Computed values

BaLaAuTeSe2 in Cmcm
functional: r2SCAN+rVV10 shifted to the HSE06 gap
calculated absorption onset relative to the band gap: 0.45 eV
threshold energy for direct absorption of 10 per micrometer: 2.87 eV
direct contribution to the absorption coefficient at 589 nm: 0.72 per μm
η_max of an ideal 0.5 μm thick solar cell (direct transitions only): 17.3 %

K₂U₂PuSe₆ in C2/m, no. 12
functional: r2SCAN+rVV10 shifted to the HSE06 gap
calculated absorption onset relative to the band gap: 0.08 eV
threshold energy for direct absorption of 10 per micrometer: 0.64 eV
direct contribution to the absorption coefficient at 589 nm: 6.5 per μm
η_max of an ideal 0.5 μm thick solar cell (direct transitions only): 15.2 %

Tl4ThSe4 in C2/m
functional: r2SCAN+rVV10 shifted to the HSE06 gap
calculated absorption onset relative to the band gap: 0.30 eV
threshold energy for direct absorption of 10 per micrometer: 2.74 eV
direct contribution to the absorption coefficient at 589 nm: 1.3 per μm
η_max of an ideal 0.5 μm thick solar cell (direct transitions only): 17.1 %

Ba₄ZrRu₃O₁₂ in R3̄m, no. 166
functional: r2SCAN shifted to the HSE06 gap
calculated absorption onset relative to the band gap: 0.07 eV
threshold energy for direct absorption of 10 per micrometer: 1.45 eV
direct contribution to the absorption coefficient at 589 nm: 6.4 per μm
η_max of an ideal 0.5 μm thick solar cell (direct transitions only): 31.3 %